At the r2SCAN level, tetragonal TiCuGa₂ (P4/mmm, tetragonal) shows a states at the Fermi level of 0.38 per eV per atom.
At the r2SCAN level, cubic MgPtAgIn (F-43m, cubic) shows a mean Bader basin volume (Mg) of 5.7 Å³, a mean Bader basin volume (Pt) of 27.0 Å³, a mean Bader basin volume (Ag) of 20.1 Å³ and a mean Bader basin volume (In) of 17.2 Å³.
According to r2SCAN, orthorhombic Y₅Sn₂Ge₂ (Cmce, orthorhombic) (remark: metallic, and in good metals electrons carry most of the heat) has a bulk over shear modulus of 2.17, a longitudinal sound speed of 4.23 km/s, a transverse sound speed of 2.26 km/s, a mean sound speed of 2.53 km/s, a Debye temperature of 252 K and a minimum lattice thermal conductivity of 0.55 W/(m K).
At the r2SCAN+U+rVV10 level, rhombohedral KCo₂CrCl₈ (R-3, rhombohedral) shows a nearest neighbours (Co–Cl) of 2.20 Å, a nearest neighbours (Cr–Cl) of 2.35 Å and a nearest neighbours (K–Cl) of 3.52 Å.